a-HfO2 on a-SiO2, Hf atom (bonded to 1 H at 1.96 Å and 6 O at 2.00 to 2.42 Å; bonded to the added H; 0.4 Å into the amorphous HfO2 from the interface) at interstitial H (charge -1; 0.9 Å into the amorphous SiO2 from the interface) in a stack
functional: r²SCAN ΔSCF on HSE06 geometries
remark: atoms' shifts narrowly missed their lab check; one small model of the interface; the frozen core made Hf's shifts 21% too large in test molecules; not converged with the cell's size
Hf 4f chemical shift relative to the same atom in the absence of the defect: -0.45 eV

m-hafnium(IV) oxide, Ta in an interstitial position, charge +1, atom: Hf with 7 O at 2.05 to 2.32 Å and 1 Ta at 2.57 Å, 2.6 Å from the defect
functional: r²SCAN ΔSCF
remark: such values missed their lab check, which had only other elements; the frozen core may make Hf's shifts 10 to 20% too large; less sure, as charge may have moved towards the hole
ΔEB(Hf 4f) relative to the perfect crystal: -1.30 eV
final-state contribution to the Hf 4f core-level shift relative to the perfect crystal: -0.64 eV